crystal; symmetry; system; functional; remark; emission width at 0 K (hole capture at charge 0) [eV]
monoclinic hafnium dioxide; P2₁/c, monoclinic; Mo interstitial defect, net spin moment: 1 μB for charge +1, 0 μB for charge 0; DD-r2SCAN; "the spin is unsure; the host also self-traps holes; such values missed their lab check"; 0.47